We ran r2SCAN+rVV10 on P3O7 (Pnma) and found that its E_form is -2.1 eV atom⁻¹. We ran r²SCAN on θ-TaN (P-6m2) and found that its E_form is -1.3 eV atom⁻¹. In experiments on TaN (phase not stated), the formation enthalpy is -252.3 kJ/mol (298 K). When La3ScS6 (Pnnm) (no spin) is calculated with r2SCAN+rVV10, the V/N is 23 Å³/atom. When LiAg2F6 (C2/c) is calculated with r²SCAN, the bulk modulus B_0 is 53 GPa. We ran r²SCAN on Ti4Mn5NiGe2 (Amm2) and found that its net magnetic moment μ is 0.4 Bohr magnetons per atom. We ran r²SCAN on Sr2FeRuO6 (C2/m) and found that its V/N is 12 Å³/atom. We ran r²SCAN on MnAl2Sn (P4/nmm) and found that its net magnetic moment μ is 0.0 Bohr magnetons per atom. We ran r²SCAN on KCN (C2/m) and found that its bulk modulus B_0 is 26 GPa. When KCN (cubic, Fm-3m) is measured, the bulk modulus is 14.3 GPa (single crystal, 298 K, derived from single-crystal elastic constants). We ran r²SCAN on Fe6CoGe (R-3m) and found that its E(lowest collinear) − E(spin spiral) is 0.0 meV per magnetic atom, its fractional lowering of the spin-twist energy by competing exchange is 20 %, its spin-spiral turn angle between the closest neighbors that turn, measured from collinear alignment is 0.00 degrees and its magnitude of the spin-spiral wave vector q is 0 ° per nm. When Sb2F5 (Pnnm) is calculated with r2SCAN+rVV10, the calculated band gap E_g is 2.3 eV. When NaFe4N4 (P-3m1) is calculated with r²SCAN, the shear elastic modulus is 49 GPa and the E is 130 GPa. When AuGeP (R3m) is calculated with r2SCAN+rVV10, the net magnetic moment μ is 0.0 Bohr magnetons per atom. We ran spin-polarised G₀W₀@HSE06 (with r2SCAN+U's spin-orbit coupling added) on CuCdO2 (P21/m) and found that its energy separation between spin-up and spin-down conduction band minima from one-shot GW on HSE06 with spin-orbit interaction is 0.00 eV, its E_g (HSE06+G0W0+SOC) is 2.29 eV and its HSE06+G0W0+SOC energy of the lowest empty d level relative to the conduction band minimum is 1.94 eV. When PuCmFe4 (R-3m) is calculated with r²SCAN, the largest local moment is 7.23 μ_B, the magnetization is 0.49 T, the abs(P(E_F)) is 80 % and the energy of the lowest non-ferromagnetic order relative to the ferromagnetic state is -227 meV per magnetic atom. We ran r²SCAN on Ba2OsC2 (I4/mmm) and found that its crystallographic density D_x is 6.44 g/cc, its formation energy ΔE_cp relative to the most competing phases is 654 meV per atom, its E_coh per atom is 4.92 eV atom⁻¹ and its N(E_F) is 0.14 per eV per atom. We ran r²SCAN on the (1 0 0) surface plane of Zn2Co3ReAsS7 (P-43m) (no spin) and found that its work function φ is 5.0 eV.